Q: What does MS-B86bl give for a neutral Al-on-Ni antisite in ScHf2NiCu2Al3 (space group Amm2) (36-atom cell, from the pure elements) (remark: doubtful: it includes the strain energy of another functional's geometry)?
A: The formation energy is 1.63 eV.

Task: estimate the mBEEF result for As_Ga[0] (site 4 of 6) in In2Ga6P3As5 (space group P1, triclinic) (relative to the pure elements, supercell of 32 atoms) (remark: doubtful: it includes the strain energy of another functional's geometry).
Answer: formation energy 2.33 eV

Task: estimate the r2SCAN+SOC result for C_i[0] in HfZr3P4 (space group Pm-3m, cubic) (relative to the pure elements, supercell of 32 atoms) (remark: doubtful).
Answer: formation energy 3.25 eV

Task: estimate the r2SCAN result for V_Ru[0] in Mg3Ru (space group I4/mmm, tetragonal) (32-site supercell, μ_Ru at the Ru-rich limit).
Answer: formation energy 0.43 eV

Q: What does r2SCAN+D3(BJ) give for V_F[0] (site 3 of 6) in AuSb2F12 (space group P-1, triclinic) (relative to the pure elements, supercell of 30 atoms) (remark: doubtful: a missing or small moment may come from starting with too little spin, or none)?
A: The formation energy is 2.72 eV.

Task: estimate the HSE06 result for Ga_P[0] (site 1 of 3) in Ga4P3As (space group Cc, monoclinic) (relative to the pure elements, supercell of 32 atoms) (remark: doubtful: it includes the strain energy of another functional's geometry).
Answer: formation energy 2.70 eV

Q: What does PET-MAD-S 1.6 (machine-learned potential) give for Ba_i[0] in BaMg8Al4 (space group I4/mmm, tetragonal) (relative to the pure elements, supercell of 52 atoms)?
A: The formation energy is 2.87 eV.

Q: What does SevenNet-0 (machine-learned potential) give for V_O[0] in Zr5Ge3O (space group P6_3/mcm, hexagonal) (relative to the pure elements, supercell of 36 atoms)?
A: The formation energy is 4.97 eV.

Q: What does PBEsol give for V_Pb[0] in Zr2PbC (space group P6_3/mmc, hexagonal) (relative to the pure elements, supercell of 32 atoms) (remark: doubtful)?
A: The formation energy is 2.07 eV.

Q: What does PET-MAD-S 1.6 (machine-learned potential) give for V_Al[0] (next to 4 Al and 10 Mo) in Mo4Al3 (space group I4/mmm, tetragonal) (35-site supercell, μ_Al at the Al-rich limit)?
A: The formation energy is 3.34 eV.

Task: estimate the MACE-MPA-0 (machine-learned potential) result for V_Rh[0] in Fe2Ir9Rh (space group P4/mmm, tetragonal) (relative to the pure elements, supercell of 48 atoms).
Answer: formation energy 1.95 eV

Q: What does PET-MAD-S 1.6 (machine-learned potential) give for Sc_In[0] in Sc3In2Al (space group P4/mmm, tetragonal) (relative to the pure elements, supercell of 24 atoms)?
A: The formation energy is 0.93 eV.

Task: estimate the AM05 result for Ru_Al[0] in RuRhAlSi (space group F-43m, cubic) (relative to the pure elements, supercell of 32 atoms) (remark: doubtful: it includes the strain energy of another functional's geometry).
Answer: formation energy 3.44 eV

Q: What does r2SCAN give for N_i[0] in Y3PdAuAgIn3 (space group P3, trigonal) (relative to the pure elements, supercell of 27 atoms)?
A: The formation energy is -0.19 eV.

Q: What does r2SCAN+D3(BJ) give for Br_Cl[0] in InClBr2 (space group C2, monoclinic) (relative to the pure elements, supercell of 32 atoms)?
A: The formation energy is 0.30 eV.

Task: estimate the r2SCAN+rVV10 result for V_Ga[0] (next to 2 As and 2 Sb) in In2Ga3As4Sb (space group Cm, monoclinic) (relative to the pure elements, supercell of 30 atoms) (remark: doubtful).
Answer: formation energy 2.92 eV

Task: estimate the r2SCAN+D3(BJ)+SOC result for Rh_Hf[0] in Hf3Rh2Al3 (space group P-62m, hexagonal) (relative to the pure elements, supercell of 24 atoms) (remark: doubtful: it includes the strain energy of another functional's geometry).
Answer: formation energy 0.92 eV

Task: estimate the HSE06 result for Al_In[0] (site 2 of 5) in In7AlAs8 (space group Pmm2, orthorhombic) (relative to the pure elements, supercell of 32 atoms).
Answer: formation energy -0.42 eV

Task: estimate the PBEsol result for V_O[0] (next to 2 In and 1 W) in InGaWO6 (space group P-42_1m, tetragonal) (relative to the pure elements, supercell of 36 atoms).
Answer: formation energy 3.62 eV

Task: estimate the LDA result for a neutral Sn vacancy in V2FeNiSn2 (space group I-42d) (24-atom cell, from the pure elements) (remark: doubtful: it includes the strain energy of another functional's geometry).
Answer: formation energy 5.03 eV

Q: What does PET-OMat-S (machine-learned potential) give for a neutral Zr vacancy in ScZrSi (space group P-62m) (27-atom cell, from the pure elements)?
A: The formation energy is 2.75 eV.

Q: What does PBEsol give for Ba_Sr[0] in Ba3Sr2Ca (space group Cmmm, orthorhombic) (relative to the pure elements, supercell of 24 atoms)?
A: The formation energy is -0.01 eV.

Task: estimate the BLYP result for Pd_Ta[0] in HfTaPd6 (space group P6_3/mmc, hexagonal) (relative to the pure elements, supercell of 48 atoms) (remark: doubtful: it includes the strain energy of another functional's geometry).
Answer: formation energy 0.00 eV

Task: estimate the PBEsol+D3(BJ) result for a neutral Al vacancy (site 4 of 4) in InGa2Al5N8 (space group Pmm2) (32-atom cell, from the pure elements) (remark: doubtful: it includes the strain energy of another functional's geometry).
Answer: formation energy 7.65 eV